DFT results

PBEsol on rescaled r²SCAN geometries gives the F_Cu-N_i pair in copper (space group Fm-3m) (3.46 Å pair in a 108-site cell, 1 host atom common to both first shells, N–Cu coordination number 6) (remark: not checked against measurements) a binding energy E_b (positive values indicate an attractive interaction) of 0.022 eV.